DFT results

formula; symmetry; case; functional; remark; ¹⁴N HFC principal value Aii (lowest in magnitude) [MHz]; intermediate-magnitude principal value of the ¹⁴N hyperfine tensor [MHz]; principal ¹⁴N hyperfine coupling constant of largest magnitude [MHz]; core contribution to A_iso(¹⁴N) [MHz]
wurtzite AlN; -; scandium substituting for aluminum next to the aluminum vacancy (ScAl–VAl), charge -1, spin 1, about Cs symmetry, nucleus: N with 4 Al at 1.89 to 1.90 Å, 2.91 Å from the atom with the most spin, mean of 2 alike; DFT-HSE06; -; 0.85; 0.85; 3.61; -0.82
Si2N2O; Cmc21; Bi on Si's site, charge -2, spin 1/2, about C1 symmetry, nucleus: N with 2 Si at 1.67 to 1.68 Å and 1 Bi at 2.24 Å, 2.24 Å from the atom with the most spin; DFT-HSE06; this charge is never the stable one; 6.33; 7.00; 11.7; -1.03
wurtzite GaN; P6₃mc; scandium substituting for gallium next to interstitial nitrogen (Sc_Ga–Nᵢ), charge 0, spin 1/2, about C1 symmetry, nucleus: N with 1 N at 1.34 Å, 1 Ga at 1.84 Å and 1 Sc at 2.01 Å, part of the defect and with the most spin; DFT-HSE06; -; -6.11; -7.99; 87.2; -31.5